First-principles data

LAK run on MgBeZn2O4 in I-42m, no. 121, neutral Be antisite on the Mg site (BeMg), supercell size: 40 atoms, reference: pure elements (remark: doubtful: it includes the strain energy of another functional's geometry) finished: formation energy = 0.6 eV